At the PET-MAD, on structures that it relaxed and DFT didn't level, the (10-10) Lu2Mn12P7 surface (space group P-6, hexagonal) (remark: on the Mn2P side of (10−10), next to Mn) shows an energy barrier for H2(ads) dissociation from a machine learning force field (MLFF), with structures optimised by the same model of 0.00 eV, an ETS for H2 dissociation (relaxed and evaluated with an ML potential) of -1.02 eV and a co-adsorption energy of neighbouring H2 fragments from a machine-learning interatomic potential at its own optimised geometries of -1.76 eV.
At the r2SCAN level, the (001) Fe3Ir8 surface (space group C2/m, monoclinic) shows a work function of 4.21 eV.
According to r2SCAN, CaAgZn (space group C2/m, monoclinic) has a compression modulus of 53 GPa.
According to r2SCAN, the (021) Ni7Ge4 surface (space group Imm2, orthorhombic) (NM calculation) has a specific surface energy of 1.60 J m⁻².
According to r2SCAN+rVV10, ScTeSe (space group Cmcm, orthorhombic) has a compression modulus of 49 GPa.
At the an optimally tuned hybrid with spin-orbit coupling level, zircon-type YAsO4 (space group I41/amd) shows a calculated bandgap energy of 7.41 eV.
According to r2SCAN, magnesium orthogermanate (space group Imma, orthorhombic) has a formation energy from the elements of -2.56 eV/atom.
At the LDA level, the (112) Ni3Pt4Ga surface (space group I4/mmm, tetragonal) shows a specific surface energy of 2.28 J m⁻².
At the r2SCAN+rVV10 level, the (210) surface of Hg4Te3Se (space group Pmn21) shows a specific surface energy of 0.22 J m⁻².
According to r2SCAN, the (001) surface of YAM (YAM) has a r2SCAN energy change on adsorption of H2 without dissociation of -0.20 eV.
At the r2SCAN level, Ni2In3 (space group P-3m1) shows a net magnetic moment μ of 0.00 μ_B/atom.
According to r2SCAN, Sc3NiC4 (space group Immm, orthorhombic) has a particle elongation (Gibbs–Wulff construction) of 1.08, a Wulff shape flatness of 1.156, a proportion of the equilibrium particle surface occupied by the dominant facet type of 78 %, an average surface energy γ_avg of the Wulff particle of 1.65 J m⁻², a formation energy of a 5 nm nanoparticle of -0.389 eV/atom and a sphericity of the Wulff shape of 0.90.